Computed values

We ran DFT-PBEsol on Ca_i in monoclinic HZO (Pc) (alloy with ordered site occupancies, in the most stable geometry found along its diffusion pathway) (remark: depends on the cell's size; a rival form or path lies close; not checked against measurements) and found that its Ω_rel for q = +2 with EF at the valence-band maximum is 18.6 Å^3 and its relaxation volume in charge state +2 with the Fermi level at the conduction band minimum is 23.0 Å^3.

We ran DFT-r2SCAN on the Al_Hf-Va_O complex in o-hafnium dioxide (Pca2_1) (most stable configuration of each charge state) (remark: not checked against measurements) and found that its Ω_rel for q = -1 with EF at the valence-band maximum is -6.0 Å^3, its relaxation volume in charge state -1 with the Fermi level at the conduction band minimum is -7.8 Å^3, its gradient of formation energy against tensile biaxial strain, (001) plane, charge -1, p-type limit (EF at VBM) is 79 meV/% and its rate of change of formation energy with axial tensile strain, stress applied along [100] only, charge -1, electron chemical potential at the valence band maximum is 20 meV/%.

When N_i in 4H-silicon carbide (P6_3mc) (in the most stable geometry along its diffusion pathway) is calculated with DFT-HSE06 (remark: a rival form or path lies close; not checked against measurements), the Ω_rel for q = -1 with EF at the valence-band maximum is 10.5 Å^3 and the relaxation volume in charge state -1 with the Fermi level at the conduction band minimum is 10.2 Å^3.

When C_i in hexagonal Al5W (P6_322) is calculated with DFT-r2SCAN, the defect relaxation volume (216-site supercell) is 8.0 Å^3 and the separation between the defect atom and its nearest Al neighbour is 1.97 Å.